{"formula": "Ge2Ni", "sg": "Pnnm", "xc": "r²SCAN", "rigidity modulus [GPa]": 61.3, "E-modulus [GPa]": 157, "negative ratio of transverse to axial strain": 0.28, "D_calc [g/cm³]": 7.37, "bulk modulus under hydrostatic loading [GPa]": 116, "AU": 0.94}
{"formula": "Cs2Se4Te", "sg": "C2/m", "xc": "r²SCAN+rVV10", "rigidity modulus [GPa]": 9.6, "E-modulus [GPa]": 24.6, "negative ratio of transverse to axial strain": 0.28, "D_calc [g/cm³]": 4.79, "bulk modulus under hydrostatic loading [GPa]": 17.5, "AU": 0.97}
{"formula": "Fe3GaPd12", "sg": "P4/mmm", "xc": "r²SCAN", "rigidity modulus [GPa]": 65.4, "E-modulus [GPa]": 176, "negative ratio of transverse to axial strain": 0.34, "D_calc [g/cm³]": 10.9, "bulk modulus under hydrostatic loading [GPa]": 184, "AU": 0.81}
{"formula": "BaCuSbTe3", "sg": "P21/m", "xc": "r²SCAN+rVV10", "rigidity modulus [GPa]": 20.8, "E-modulus [GPa]": 52.5, "negative ratio of transverse to axial strain": 0.26, "D_calc [g/cm³]": 6.05, "bulk modulus under hydrostatic loading [GPa]": 36.0, "AU": 0.76}